Computed values

Task: estimate the PBE0-D3(BJ) on r²SCAN+rVV10 geometries result for one Cl2 molecule in amorphous SiO2 (at one cell's bottleneck, in a ring of 9 Si and 9 O atoms, centred 2.17 Å from the nearest atom of the undisturbed glass, closest contact Cl to O 2.71 Å) (remark: not checked against measurements; a learned potential made the glass).
Answer: permeation activation energy EP (maximum along the most favorable pathway through the glass, measured from the free gas) 1.26 eV and percolation barrier for diffusion through the glass, measured from the deepest site 1.86 eV